Q: What does RPBE give for a single Ta adatom at a B step (with a triangular microfacet) of Pt(111) (remark: the adatom is metastable, as it's lower once it enters or rearranges the surface)?
A: The E(step foot) − E(terrace) is -1.151 eV.